compound, system, method, remark, result
formation of [MoO2(H3SiO4)(OH)(H2O)2] from [MoO2(OH)2(H2O)] and H4SiO4 in aqueous solution, "ligand, in any protonation state: silicate", ωB97M-V/SMD//B3LYP-D4 with no outer waters, "not checked against measurements, and ωB97M-V/SMD's mean absolute error on binding constants is 8.1 log units", log_10 K (25 °C) -0.8; standard-state reaction Gibbs free energy (25 °C) 4.5 kJ/mol
the aqueous equilibrium [TiOF(OH)3]²⁻ + HF ⇌ [TiOF2(OH)2]²⁻ + H2O, -, PBE0-D3(BJ)/SMD//B3LYP-D4 with no outer waters, "not checked against measurements, and ωB97M-V/SMD's mean absolute error on binding constants is 8.1 log units", log_10 K (25 °C) 12.0